First-principles data

* TiN, (001) surface plane, t_film = 8.5 Å: PW91 (remark: doubtful: it includes the strain energy of another functional's geometry) γ_surf 1.31 J/m^2
* PtCu2 in P-3m1, no. 164, (11-20) surface plane, t_film = 5.4 Å: GGA-PBE γ_surf 1.70 J/m^2